First-principles data

RPBE//r2SCAN+rVV10 predicts that the reaction O-H* + Mo(C6H6)2 → O-Mo(C6H6)(C6H6·H)* on TiN(111), with a full layer of O in the places of the next N, and H on one O in three (0.93 nm² cell) (remark: not checked against measurements; a structure isn't fully relaxed) has a reaction energy (from the separated reactants to the adsorbed products, with the surface annealed) of 2.04 eV.

r2SCAN+rVV10 predicts that the reaction C6H6O3P* + H* → C6H6 + HO3P* at a full inhibitor layer of phenylphosphonic acid (bound by PhPO3H2 + OH* → PC6H5O3* + H* + H2O; 3.3 per nm²) on amorphous HfO2 with 6.7 OH per 100 Å² of surface (1.19 nm² supercell) (remark: this method missed its lab check on layers' densities and losses; one patch of a glass that a learned potential made; other bonds change too) has a reaction energy (to the adsorbed products) of 2.16 eV, a reaction energy (to the separated products) of 2.76 eV and a desorption energy of the gaseous product of 0.60 eV.